DFT results

The (11-20) surface plane of Al3RuSc2 (P6_3/mmc) was studied in DFT-r2SCAN, where its surface energy equals 1.64 J/m².

The (12-30) surface of Ta3Se4 (P63/m) was studied in r2SCAN+rVV10, where its surface energy equals 0.97 J/m².

Within r2SCAN+rVV10, the (100) surface of HfZr2Ge2 (P4/mbm) is found to have a surface energy of 2.19 J/m².

Within DFT-r2SCAN, the (11-20) surface plane of BLiPt3 (P-62m) is found to have a surface energy of 1.61 J/m².

The (310) surface of Y3CBi (Pm-3m) was studied in DFT-r2SCAN, where its surface energy equals 0.99 J/m².

Within r2SCAN+U, the (331) surface plane of CdFe2O4 spinel ferrite is found to have a surface energy of 1.35 J/m².

Within DFT-r2SCAN, the (101) surface plane of Ba24O40PSi7 (I-4m2) is found to have a surface energy of 0.79 J/m².

Within DFT-r2SCAN, the (01-12) surface plane of As3Cu12S16V (R3c) (remark: may be polar) is found to have a surface energy of 0.38 J/m².